C interstitial defect in the vicinity of the nitrided SiO2/4H-SiC{0001} polar-face interface, 2.2 Å into the amorphous SiO2 from interface 2, the C face, (000-1), of 4H-SiC against nitrided SiO2, bonded to 1 O + 1 Si at charge +2, bonded to 1 O + 2 Si at charge -2 by HSE (remark: one site in one model; includes a wider rearrangement of the stack; not converged with the cell's size; this method missed its lab check) -> U_eff (q = +1) -1.09 eV
gaseous WO2H, name: hydridodioxotungsten by binary-encounter-Bethe (BEB) theory on G0W0 levels//ωB97X-D3(BJ) (remark: not checked against measurements) -> total electron ionization cross section at 10 eV 0.0414 Å², total electron ionization cross section at 12 eV 0.196 Å², total electron ionization cross section at 15 eV 1.02 Å², total electron ionization cross section at 20 eV 2.93 Å², total electron ionization cross section at 30 eV 5.43 Å², total electron ionization cross section at 50 eV 7.57 Å²
reaction H2* → 2 H* on Si-terminated IrSi(011) (axes b < a < c) precovered with 15.3 Si per nm², simulation cell of 1.57 nm² in the surface plane by harmonic transition-state theory on optB88-vdW//rev-vdW-DF2 (remark: the same calculation in rev-vdW-DF2 missed its lab check on clean surfaces' barriers; a stray imaginary mode, so a lower structure may lie near; the layer is metastable) -> log10 k_f(200 °C) in s⁻¹ 3.7, log10 k_f(300 °C) in s⁻¹ 4.6, log10 k_f(400 °C) in s⁻¹ 5.3
the gas-phase dissociation Si(GeH3)(NMe2)3 → Si(GeH3)(NMe2)2 + NMe2 by B2GP-PLYP-D3(BJ)//ωB97X-D3(BJ) (remark: not checked against measurements) -> bond strength (BDE, 0 K) 3.99 eV
β-ZrF4(100) with one added ZrF4 unit, reaction Zr(NH2)4* → Zr(NH2)4(g) at the added Zr atom (originally bonded to 6 F), 1.54 nm² cell by ωB97M-V//r2SCAN+rVV10 (remark: not checked against measurements; a state may be metastable) -> etch product desorption energy 3.91 eV
amorphous In-Ga mixed oxide with a molar In-to-Ga ratio of 1:5, O atom (neighbours Ga at 1.85 Å (which has 4 O), Ga at 1.93 Å (5 O), Ga at 1.99 Å (4 O); 2.76 Å from the defect) at an O vacancy holding one H (charge 0; as H on metal; the missing O was bonded to 3 Ga; nearest metals Ga at 1.8 Å, Ga at 2.1 Å, Ga at 2.1 Å, In at 3.2 Å and Ga at 3.4 Å) by r²SCAN (remark: not checked against measurements; a learned potential made the glass; it may ionize in a larger cell; this form is never the stable one in HSE06) -> isotropic component of the ¹⁷O hyperfine tensor -79.2 MHz, smallest-magnitude ¹⁷O A-tensor principal component -73.4 MHz, intermediate-magnitude principal component of the oxygen-17 hyperfine interaction -74.0 MHz, ¹⁷O hyperfine principal value (largest in magnitude) -90.2 MHz
diamond cubic Si [Fd-3m], Pt on Si's site next to Se on Si's site, in its lowest form at each charge by HSE (remark: the spin is unsure) -> relaxation volume of the defect with charge 0 1.8 Å3, lower bound over defect orientations of the formation energy change per unit tensile biaxial strain in the (001) plane, defect charge 0 -55 meV/%, largest (most positive or least negative) strain derivative of the formation energy among defect orientations, (001) biaxial tension, q = 0 68 meV/%, strain sensitivity of the defect formation energy under [110] uniaxial tensile stress, signed minimum over orientations (q = 0) -57 meV/%, strain derivative of the defect formation energy for uniaxial stress along [110] (tensile strain positive), charge state 0, maximum over defect orientations 121 meV/%
antiferrodistortive strontium titanium oxide, Ir incorporated on the Ti sublattice, spin magnetic moments of 1 and 0 μB in charge states 0 and -1, respectively by DD-r2SCAN (remark: depends on the cell's size; may include a distortion of the host itself) -> acceptor ionization energy (-/0) 2.10 eV, charge-state transition level (-/0) under the CBM 1.65 eV
zinc(II) oxide, Mn incorporated on the Zn sublattice, neutral charge state, spin moment 5 μ_B, defect density 1×10²⁰ cm⁻³, within the RTA at 300 K by HSE06 (partly with r2SCAN force constants) + T-matrix and Boltzmann transport (remark: the same calculation in r2SCAN missed its lab check; leaves out scattering by the defect's spin or reorientation) -> frequency below which phonons contribute 50% of κ_L 2.1 THz, mean free path below which phonons carry 50% of the heat 170 nm
the reaction Al(CH3)2Cl* → Al(CH3)Cl* + CH3* on Al-terminated RuAl(100) precovered with 2.5 Me-amd per nm², 1.61 nm² cell, Me-amd: N,N'-dimethylacetamidinate by optB88-vdW//rev-vdW-DF2 (remark: the same calculation in rev-vdW-DF2 missed its lab check on clean surfaces' barriers; the layer rearranges into a higher form than its reference, and a lower one may exist) -> activation barrier relative to the adsorbed reactant 0.83 eV
aluminum nitride, defect pair of a vacant Al site and Si incorporated on the Al sublattice, charge -1, spin 1/2, about C1 symmetry, nucleus: Al with 4 N at 1.87 to 1.90 Å, 1.87 Å from the atom with the most spin, the higher in isotropic coupling's size of 2 such by HSE (remark: the isotropic part lacks core polarization) -> isotropic ²⁷Al HFCC -29.1 MHz, b(²⁷Al) = (A_∥ − A_iso)/2 1.06 MHz
titanium diboride [P6/mmm], diffusion of interstitial N by PBEsol on rescaled r2SCAN geometries (remark: not checked against measurements; one hop wasn't confirmed by a DFT saddle, so a barrier may be higher; reaching this path from the most stable site may cost more) -> migration barrier for 3D diffusion without ZPE correction 0.63 eV, 3D diffusion barrier with r2SCAN zero-point correction 0.60 eV
surface W vacancy on C11b WSi2(101) with Si termination, lowest-energy termination, no surface reconstruction by PBEsol + transition-state theory with r2SCAN vibrations (remark: the same calculation in r2SCAN missed its lab check on pure metals' adatoms; a lower path may exist; a lower form of the defect may exist; may depend on the cell's size; may not be converged with the cell's size; uses lower magnetic states in which it wasn't relaxed; this ideal face wouldn't be stable in equilibrium) -> log10 of the defect diffusion coefficient along [010] in cm²/s at 300 °C -25.5, log10 of the surface mass-transport diffusivity δD (cm³/s) at 100 °C along [010], stoichiometric crystal -63.0, log10 of the surface mass-transport diffusivity δD (cm³/s) at 300 °C along [010], stoichiometric crystal -43.5, log10 of the surface mass-transport diffusivity δD (cm³/s) at 400 °C along [010], stoichiometric crystal -38.1
ferroelectric orthorhombic (Pca2_1) Hf0.5Zr0.5O2(001) sandwiched between short-circuited Nb(001) electrodes, single-domain cation-ordered film of 8 cation layers, sharp interfaces, bcc Nb electrodes strained to the film lattice, P relative to cubic fluorite by r2SCAN+rVV10 (remark: not checked against measurements) -> lower principal value of the electrode's lattice-mismatch strain when fitted to the film (positive if stretched) -3.4 %, maximum principal strain of the electrode matched to the film (tensile positive) 0.7 %
a single Mo adatom on Ag(111) under 3% of biaxial tension by RPBE (remark: not checked against measurements) -> activation energy for adatom hopping along the easiest direction 0.025 eV
Si at the Σ7 (321) symmetric tilt boundary with a [-111] tilt axis in bcc tungsten, substituted for W, areal solute concentration 5.32 atoms/nm² by PBEsol + spin-orbit coupling + Landauer transport (remark: the same calculation in r2SCAN missed its lab check on pure metals' clean boundaries; the solute changed the boundary's structure; may not be converged) -> increase in resistance-area product over the clean boundary 0.48 fΩ m², resistance-area product 1.76 fΩ m², mean electron reflectance 57.8 %, area-normalized Landauer conductance 0.3278 ×10¹⁵ S/m²